## CoNi2 [P-3m1], (0001) surface, 12.0 Å film
vdW-DF results
electron work function: 4.6 eV

## TiGeSi [Fdd2], (010) slab, 10.8 Å film
PBE results
electron work function: 3.8 eV

## B27 TiSi, (010) slab, 5.4 Å film
PBE results
electron work function: 4.1 eV

## MnP-type PdSi, (100) slab, 11.1 Å film
r2SCAN results
electron work function: 4.9 eV